- GeHf2O2 (P-1): DFT (r2SCAN) heat of formation -2.51 eV per atom
- Ge2Sb5Sn2 (R-3m): r²SCAN+rVV10 net spin moment 0.00 μB/atom
- LiGaBr4 (P21/c), (111) surface: r²SCAN+rVV10 surface energy γ 0.18 J/m^2
- Ni3Pd2Cu3 (R-3m): DFT (r2SCAN) heat of formation 0.01 eV per atom